First-principles data

## ordered Zn₀.₁₂₅Cd₀.₁₂₅Hg₀.₇₅Te [Pm]
Stillinger-Weber (force field) results
bulk modulus B0: 44 GPa

## NiAsO4 [I41md]
hybrid DFT (HSE06) results
maximum local spin moment: 1.112 μ_B